Computed values

half-Heusler LiAlSi, neutral Va_Al center, 48-site supercell, all Δμ = 0 relative to the elemental phases / optB86b-vdW (remark: doubtful: it includes the strain energy of another functional's geometry) / defect formation enthalpy ΔHf 2.73 eV
orthorhombic LaScO3 (Pnma), P substituting for O (4-fold site), 1 in 24 / r2SCAN+D3(BJ) / net μ_spin per cell 1 Bohr magnetons / maximum local spin moment 0.446 Bohr magnetons
FrLiHgSe2 (#119) / GGA-PBEsol / bulk modulus B 25 GPa
CsCOF3 (#14), neutral Va_F center (4-fold site), 24 atoms/cell / v2-sregTM / net μ_spin per cell 1 Bohr magnetons / maximum local spin moment 0.303 Bohr magnetons
Ca4Ag2Ga(10-11) slab (#166), 13.1 Å thick / HSE (remark: doubtful: it includes the strain energy of another functional's geometry) / surface energy γ 0.64 J/m2
Hf2Ti2VSe10 (#12) / GGA-PBEsol / density of states within about 0.4 eV of the Fermi energy 0.377 states/eV per atom / degree of spin polarisation around EF 45.02 % / maximum local spin moment 1.479 Bohr magnetons
Fe2Co2Al(0001) slab (#166), 12.4 Å thick / TASK / work function 3.77 eV
Pd6Al5 (#12), Cu_Pd center (13-fold site), 1 in every 18 substituted / r²SCAN / substitutional energy 1.20 eV
La2Y2Sn2O (#139), neutral Sn_Y center, 35 atoms/cell / HSE / density of states within about 0.4 eV of the Fermi energy 0.609 states/eV per atom
V4AlSe8 (F-43m), (001) surface, 10.1 Å film / PBEsol+DMFT / highest long-lived on-site d-electron moment in the paramagnetic (PM) phase 1.757 Bohr magnetons / highest instantaneous on-site magnetic moment of the d electrons 2.326 Bohr magnetons
IrAl3 (P42/mnm), Fe substituting for Ir, 1 in 8 / r2SCAN+rVV10 / substitutional energy 1.55 eV
Fe4Pt2Pd3 (C2/m) / EAM (force field) / bulk modulus B 198 GPa
TaFeB (#189) / r²SCAN / computed VBM–CBM gap 0.00 eV
La2IrO5 (#82), N_O center (next to 1 Ir), 1 in every 20 substituted / r2SCAN+D3(BJ) / density of states within about 0.4 eV of the Fermi energy 0.203 states/eV per atom / degree of spin polarisation around EF -1.74 % / net μ_spin per cell 1 Bohr magnetons / maximum local spin moment 1.162 Bohr magnetons
TiTaSb (I4/mmm), (100) surface, 6.0 Å film / r2SCAN+SOC / work function 4.24 eV
NbRh4Al5(110) slab (#123), 4.2 Å thick / r²SCAN / mean nearest-neighbor separation 2.527 angstrom / slab thickness between the outermost nuclei 2.122 angstrom / shortest interatomic distance 2.482 angstrom
Mg2NiAg (P4/mmm), (110) surface, 15.2 Å film / mBEEF / work function 4.08 eV
zinc-blende InAs (F-43m), B substituting for In, 12.5% B / rMS-RPBEl / computed HOMO-LUMO gap 0.000 eV
KNa2Sb, film, in (110) orientation,, slab thickness of about 8 Å / GGA-PBEsol / CBM depth below vacuum 3.11 eV
TiNb2WAl12 (#35), neutral C_i center, 48 atoms/cell / GGA-PBEsol / density of states within about 0.4 eV of the Fermi energy 0.240 states/eV per atom
Ni5Ga2Si(100) slab (#139), 9.1 Å thick / r2SCAN+rVV10 (remark: doubtful: it includes the strain energy of another functional's geometry) / surface energy γ 2.06 J/m2
ordered Ba0.5Ca0.5S(11-20) slab (#194), 8.3 Å thick / LDA / CBM depth below vacuum 1.60 eV
Hf5CdSi4 (#1), two dopants in close proximity / SCAN+rVV10 / density of states within about 0.4 eV of the Fermi energy 0.468 states/eV per atom
MgBeSn2As4(100) slab (#82), 14.4 Å thick / r2SCAN+D3(BJ) / ionization potential 4.82 eV
WAs(110) slab (#109), 3.5 Å thick / GGA-PBEsol / surface energy γ 1.61 J/m2
Sr2Ca2SbBiO (I4mm) / r2SCAN+rVV10 / effective mass of electrons 0.20 m0
Y4Sc3InN8 (P2/m), neutral Sc vacancy (site 1 of 2), 32-atom cell, from the pure elements / PET-OMat-S (machine-learned potential) / defect formation enthalpy ΔHf 9.30 eV
B-type Sc2O3 (#12), Pb_Sc center (site 3 of 3), 1 in every 12 substituted / r2SCAN+rVV10 / substitutional energy 8.56 eV
YSc2N(11-20) slab (#166), 8.1 Å thick / r2SCAN+D3(BJ)+SOC (remark: doubtful: it includes the strain energy of another functional's geometry) / surface energy γ 1.49 J/m2
Na3Ba3AsSb2(10-10) slab (#189), 21.6 Å thick / revTPSS / CBM depth below vacuum 2.12 eV
ScSbO4 (C2/c), neutral Sb vacancy, 24-atom cell / LDA (remark: doubtful: the moment doesn't fit the electron count, so bands are partly filled on this k-mesh) / net μ_spin per cell 3.892 Bohr magnetons / maximum local spin moment 0.963 Bohr magnetons
ordered Ge3.5Si2.5C (#160) / HSE / density of states within about 0.4 eV of the Fermi energy 0.042 states/eV per atom